Formula & Space group & Theory & Remark & Energy of mixing ΔE_mix (reference states: MgTe and ZnTe, both in space group P63/mmc) [meV per atom] \\
\hline
MgZn5Te6 & P-31m & OFR2 & doubtful: the cell and its end members may not have kept one structure & 13.15 \\